First-principles data

baddeleyite-type HfO2, Zr_Hf–N_i center, charge +1, atom: O with 1 N at 1.46 Å, 2 Hf at 2.13 to 2.36 Å and 1 Zr at 2.23 Å, 1.5 Å from the defect by r2SCAN meta-GGA → Bader charge of O (ground state) -0.93 e, change in the Bader charge of O (from the perfect crystal) 0.36 e
monoclinic ZrO2, Al_Zr–Ge_Zr center, q = -3 by r2SCAN meta-GGA → Bader charge of O (one atom 0.8 Å from the defect's centre) -1.42 e, Bader charge of O (one atom 2.1 Å from the defect's centre) -1.39 e, Bader charge of O (one atom 2.4 Å from the defect's centre) -1.41 e, Bader charge of O (one atom 2.8 Å from the defect's centre) -1.31 e, Bader charge of Zr (one atom 2.8 Å from the defect's centre) 2.63 e, Bader charge of O (one atom 3.0 Å from the defect's centre, the lower in value of 2 sorts there) -1.44 e